Simulation summary

NiV₂Te₂O₁₀(010) (space group P1̄), top layer Te, then O, from the bulk band edges
functional: r2SCAN+U
electron affinity (EA): 5.0 eV

MnSc₂TeO₈(010) (space group Cmmm), top layer 2 O, then MnSc₂TeO₄, from the bulk band edges
functional: r2SCAN+U
electron affinity (EA): 6.5 eV

Bi₂MgO₄(001) (space group C2/m), top layer O, then Bi, from the bulk band edges
functional: DFT-HSE06
electron affinity (EA): 2.7 eV

chalcopyrite AgAlS2 (space group I-42d), (101) surface, ending in Ag over S, from the bulk band edges
functional: DFT-r2SCAN
electron affinity (EA): 3.6 eV

II-Ni₄Nb₂O₉(001), top layer half a plane of Ni, then O, from the bulk band edges
functional: DFT-HSE06
electron affinity (EA): 1.4 eV

beta-Mn₂V₂O₇(111), top layer O, then O, from the bulk band edges
functional: DFT-HSE06
electron affinity (EA): 5.1 eV
experimental value: Mn2V2O7 (phase not stated): electron affinity = 3.9 eV (intrinsically n-doped film, UPS and optical gap)

SrSbF₅(010) (space group Pbcm), top layer 2 F, then Sb, from the bulk band edges
functional: DFT-r2SCAN
electron affinity (EA): 2.0 eV

infinite-layer CaCuO₂(001), top layer half a plane of CuO₂, then Ca, from the bulk band edges
functional: DFT-r2SCAN
electron affinity (EA): 5.5 eV